Simulation summary

We ran r²SCAN+U+rVV10 on Mn₆CdLi₇S₇Br₇ (space group R3) and found that its maximum local moment m_max is 4.30 Bohr magnetons, its saturation magnetization is 0.00 T and its energy by which FM order is favored over the best competing order is -60 meV per magnetic atom.
When MnCuTeS (space group P3m1) is calculated with r2SCAN, the maximum local moment m_max is 4.09 Bohr magnetons, the saturation magnetization is 0.00 T, the Fermi-level spin polarization magnitude is 0.00 % and the energy by which FM order is favored over the best competing order is -62 meV per magnetic atom.
When Lu2Fe4GeSiC2 (space group Amm2) is calculated with r2SCAN, the maximum local moment m_max is 1.96 Bohr magnetons, the saturation magnetization is 0.00 T, the Fermi-level spin polarization magnitude is 0.00 % and the energy by which FM order is favored over the best competing order is -137 meV per magnetic atom.
When NiFeNbAs (space group P2₁/m) is calculated with r²SCAN+rVV10 (remark: the magnetic order is undecided), the maximum local moment m_max is 2.89 Bohr magnetons, the saturation magnetization is 0.55 T, the Fermi-level spin polarization magnitude is 10 % and the energy by which FM order is favored over the best competing order is 0.0 meV per magnetic atom.
When MnCo2B (space group Amm2) is calculated with r2SCAN, the maximum local moment m_max is 3.27 Bohr magnetons, the saturation magnetization is 0.00 T, the Fermi-level spin polarization magnitude is 0.00 % and the energy by which FM order is favored over the best competing order is -7 meV per magnetic atom.
We ran r²SCAN+rVV10 on TaInS₄ (space group P1) and found that its maximum local moment m_max is 0.33 Bohr magnetons, its saturation magnetization is 0.00 T, its Fermi-level spin polarization magnitude is 0.00 % and its energy by which FM order is favored over the best competing order is -28 meV per magnetic atom.
When Os₂Ti₂Cu₃O₁₂ (space group Pn3̄) is calculated with r²SCAN+U, the maximum local moment m_max is 1.21 Bohr magnetons and the saturation magnetization is 0.17 T.
We ran r²SCAN+U on Cu₄O₅ (space group C2/c) and found that its maximum local moment m_max is 0.64 Bohr magnetons, its saturation magnetization is 0.00 T and its energy by which FM order is favored over the best competing order is -45 meV per magnetic atom.
When Fe₂Zn₃Ba₄Si₃O₁₆ (space group P2₁) is calculated with r2SCAN, the maximum local moment m_max is 3.48 Bohr magnetons, the saturation magnetization is 0.00 T and the energy by which FM order is favored over the best competing order is -391 meV per magnetic atom.
We ran r2SCAN on Ta₂Hf₂MgC₂ (space group R3̄m) (remark: the magnetic order is undecided) and found that its maximum local moment m_max is 0.13 Bohr magnetons, its saturation magnetization is 0.02 T, its Fermi-level spin polarization magnitude is 34 % and its energy by which FM order is favored over the best competing order is 2 meV per magnetic atom.
When ScCr6IrTe12 (space group P-31m) is calculated with r2SCAN, the maximum local moment m_max is 3.44 Bohr magnetons, the saturation magnetization is 0.42 T, the Fermi-level spin polarization magnitude is 79 % and the energy by which FM order is favored over the best competing order is 27 meV per magnetic atom.
We ran r²SCAN+rVV10 on Fe₂SBr₂ (space group P2₁/m) and found that its maximum local moment m_max is 3.53 Bohr magnetons, its saturation magnetization is 0.00 T and its energy by which FM order is favored over the best competing order is -165 meV per magnetic atom.
We ran r²SCAN+rVV10 on GeTaS₄ (space group Amm2) and found that its maximum local moment m_max is 0.33 Bohr magnetons, its saturation magnetization is 0.00 T, its Fermi-level spin polarization magnitude is 0.00 % and its energy by which FM order is favored over the best competing order is -28 meV per magnetic atom.
When InFeMg₃N₄ (space group P2₁/c) is calculated with r2SCAN, the maximum local moment m_max is 3.22 Bohr magnetons, the saturation magnetization is 0.00 T and the energy by which FM order is favored over the best competing order is -582.3 meV per magnetic atom.
When TiInMn₂Te₅ (space group P2₁/m) is calculated with r²SCAN+rVV10 (remark: the magnetic order is undecided), the maximum local moment m_max is 4.30 Bohr magnetons, the saturation magnetization is 0.46 T, the Fermi-level spin polarization magnitude is 67 % and the energy by which FM order is favored over the best competing order is 1 meV per magnetic atom.
We ran r²SCAN+rVV10 on Fe₂Zn₅Cd₂S₁₀ (space group Pma2) and found that its maximum local moment m_max is 3.43 Bohr magnetons, its saturation magnetization is 0.00 T and its energy by which FM order is favored over the best competing order is -447 meV per magnetic atom.
When VCuKF₇ (space group C2/c) is calculated with r²SCAN+U, the maximum local moment m_max is 0.77 Bohr magnetons, the saturation magnetization is 0.00 T and the energy by which FM order is favored over the best competing order is -19 meV per magnetic atom.
When Ru₃O₈ (space group P2₁/c) is calculated with r2SCAN (remark: the magnetic order is undecided), the maximum local moment m_max is 0.91 Bohr magnetons, the saturation magnetization is 0.08 T, the Fermi-level spin polarization magnitude is 6 % and the energy by which FM order is favored over the best competing order is -83 meV per magnetic atom.
We ran r2SCAN on Ta₁₇CrN₉ (space group Cm) and found that its maximum local moment m_max is 2.29 Bohr magnetons and its energy by which FM order is favored over the best competing order is -53 meV per magnetic atom.
We ran r²SCAN+U on PtCuO₂ (space group Pmna) and found that its maximum local moment m_max is 0.64 Bohr magnetons, its saturation magnetization is 0.00 T and its energy by which FM order is favored over the best competing order is -20.8 meV per magnetic atom.
We ran r2SCAN on FeTi₇C₆N₂ (space group Fm3̄m) and found that its maximum local moment m_max is 1.66 Bohr magnetons, its saturation magnetization is 0.00 T, its Fermi-level spin polarization magnitude is 0.00 % and its energy by which FM order is favored over the best competing order is -44 meV per magnetic atom.
When Fe₃BiO₆ (space group Pm) is calculated with r²SCAN+U+rVV10, the maximum local moment m_max is 3.97 Bohr magnetons, the saturation magnetization is 0.00 T and the energy by which FM order is favored over the best competing order is -207 meV per magnetic atom.
We ran r2SCAN on Ga₃Co₇La₁₀ (space group Pmc2₁) and found that its maximum local moment m_max is 1.62 Bohr magnetons, its saturation magnetization is 0.00 T, its Fermi-level spin polarization magnitude is 0.00 % and its energy by which FM order is favored over the best competing order is -11 meV per magnetic atom.
We ran r²SCAN+U on NiGeWO₆ (space group P2/c) and found that its maximum local moment m_max is 1.70 Bohr magnetons, its saturation magnetization is 0.00 T and its energy by which FM order is favored over the best competing order is -8 meV per magnetic atom.